{"compound": "O₂SnZn", "space_group": "P4mm, no. 99", "method": "MACE-MPA-0+D3(BJ) (machine-learned potential)", "elastic modulus C11 [GPa]": 101.3, "elastic modulus C12 [GPa]": 63.87, "elastic modulus C13 [GPa]": 6.48, "elastic modulus C33 [GPa]": 17.74, "elastic modulus C44 [GPa]": -1.98}
{"compound": "CuAu-ordered GaSb₀.₅As₀.₅", "space_group": "P-4m2, no. 115", "method": "PET-OMat-S (machine-learned potential)", "remark": "without LO-TO splitting", "highest-frequency Γ mode without LO–TO splitting [1/cm]": 231}
{"compound": "SnGe", "space_group": "F-43m", "system": "-1% biaxial strain in the (110) plane", "method": "GFN1-xTB (tight binding)", "energy relative to the unstrained structure [meV atom⁻¹]": 1.559, "average in-plane stress (tensile positive) [GPa]": -0.921}
{"compound": "1T-platinum(IV) sulfide", "method": "r2SCAN meta-GGA", "calculated minimum direct band gap [eV]": 1.043}